Calculated properties

crystal, symmetry, theory, result
Pb6(BP4O16)(PO4), P-4, r²SCAN, mean Bader charge (Pb) 1.54 e; mean Bader charge (B) 2.46 e; mean Bader charge (P) 3.86 e; mean Bader charge (O) -1.55 e
Mn2Fe(PO4)3, C2/c, HSE, sizes of the largest moments within atomic spheres (Fe) 4.08 μB; sizes of the largest moments within atomic spheres (Mn) 3.27 μB
Ru2HfSi, P4/mmm, r²SCAN, "electrons per atom (filled shells, Ru 4d) 7.4; band centre from the Fermi level (filled shells, Ru 4d) -3.26 eV; electrons per atom (filled shells, Hf 5d) 2.9; band centre from the Fermi level (filled shells, Hf 5d) -3.92 eV; electrons per atom (filled shells, Si 3p) 2.7; band centre from the Fermi level (filled shells, Si 3p) -4.81 eV"
Ca2MnCl6, Pnnm, r²SCAN+U+rVV10, energy of formation -2.35 eV per atom
potassium auride (KAu), Pm-3m, r²SCAN, reflectance (450 nm) 36 %; reflectance (550 nm) 34 %; reflectance (633 nm) 31 %; reflectance (650 nm) 30 %
Pd5PtAl2, Pbam, r²SCAN, nearest neighbours (Pt–Al) 2.71 Å; nearest neighbours (Pd–Pd) 2.73 Å
Y2Fe2C3, C2/m, r²SCAN, states at the Fermi level per eV per atom of its element (Y 4d) 0.39; states at the Fermi level per eV per atom of its element (Fe 3d) 0.81; states at the Fermi level per eV per atom of its element (C 2p) 0.19
HfZr3C2, P-3m1, r²SCAN, bulk modulus 124 GPa
Sc4RhIn12, Im-3m, r²SCAN, states at the Fermi level 0.34 per eV per atom
Ca5Au4Bi, P4/mmm, r²SCAN, interband ε2 (0.5 eV) 60; interband ε2 (0.75 eV) 19; interband ε2 (1 eV) 8.0; interband ε2 (1.25 eV) 6.4; interband ε2 (1.5 eV) 6.6; interband ε2 (2 eV) 6.5
Hf3CoAl3Si2, P-62m, r²SCAN, resistivity times mean free path along worst axis 22.9 ×10⁻¹⁶ Ω m²; spin polarisation of current -13 %
RaAlH5, Pna21, r²SCAN, mean Bader charge (Ra) 1.55 e; mean Bader charge (Al) 2.34 e; mean Bader charge (H) -0.78 e